r²SCAN molecular dynamics gives the recoil ejection of Cl from the surface of (100) surface of copper, initially bare, with 7.9 chlorine atoms added per square nanometer (T = 0 K, cell area A = 1.01 nm², E_recoil = 3.582 eV, outward and ⊥ surface, outermost Cl bound to 4 substrate Cu atoms, single trajectory) a height gained by the chlorine atom after 13.54 fs of 0.58 Å, a height gained by the chlorine atom after 25.32 fs of 1.02 Å, a height gained by the chlorine atom after 42.02 fs of 1.55 Å, a height gained by the chlorine atom after 62.39 fs of 2.08 Å, a height gained by the chlorine atom after 82.54 fs of 2.53 Å and a height gained by the chlorine atom after 109.22 fs of 3.04 Å.